| formula | symmetry | case | functional | change in volume when sheared to 1.4% strain [%] | change in volume when sheared to 3.5% strain [%] | change in volume when sheared to 7% strain [%] | change in volume when sheared to 10.5% strain [%] | change in volume when sheared to 12.2% strain [%] | change in volume when sheared to 14% strain [%] |
|---|---|---|---|---|---|---|---|---|---|
| Rh | Fm-3m, cubic | under a constant hydrostatic tension of 2 GPa, in shear on (111) along [11-2], other stresses relaxed, stress and strain counted from the hydrostatic state | r2SCAN meta-GGA | 0.0 | 0.1 | 0.3 | 0.5 | 0.7 | 0.9 |